DFT results

beta-Cu$_{3}$V$_{2}$O$_{8}$, neutral Vac$_{\mathrm{Cu}}$ defect, site 2a at 0 0 0, Cu-rich by r²SCAN -> defect formation energy 3.2 eV
epsilon-Au$_{3}$In, neutral V$_{\mathrm{Au}}$ defect, site 4e at 0.25 0.0 0.67, Au-rich by r²SCAN -> defect formation energy 0.2 eV
Zn2PN3 [Cmc21], neutral N vacancy, site 8b at 0.14 0.2 0.4, N-rich by r²SCAN -> defect formation energy 3.7 eV
Y$_{3}$Ge$_{4}$ [Cmcm], neutral V$_{\mathrm{Ge}}$ defect, site 4a at 0 0 0, Ge-rich by r²SCAN -> defect formation energy 1.1 eV
hexagonal ZrO [P$\bar{6}$2m], neutral V$_{\mathrm{O}}$ defect, O-rich by r²SCAN -> defect formation energy 5.8 eV
UFe₂B₆ [Immm, No. 71], neutral vacant U site (Va_U), U-rich by r²SCAN -> defect formation energy 3.4 eV
Fe5Ga [Cmmm], neutral Ga vacancy, Ga-rich by r²SCAN (remark: ends as Fe on Ga's site beside a vacancy of Fe) -> defect formation energy 1.5 eV
Ta2Cr2C3 [C2/m], neutral C vacancy, site 4i at 0.24 0 0.75, C-rich by r²SCAN -> defect formation energy 1.7 eV
Zr$_{3}$SiO$_{8}$ [I$\bar{4}$2m], neutral V$_{\mathrm{O}}$ defect, site 8i at 0.2 0.2 0.42, O-rich by r²SCAN -> defect formation energy 6.3 eV
Co2FeSi [Fm-3m], neutral Co vacancy, Co-rich by r²SCAN -> defect formation energy 1.1 eV
CrB-type VB [Cmcm], neutral Vac$_{\mathrm{V}}$ defect, V-rich by r²SCAN -> defect formation energy 4.9 eV
Mg$_{3}$MoN$_{4}$ [Pmn2$_{1}$], neutral V$_{\mathrm{Mg}}$ defect, site 2a at 0 0.16 0, Mg-rich by r²SCAN -> defect formation energy 7.0 eV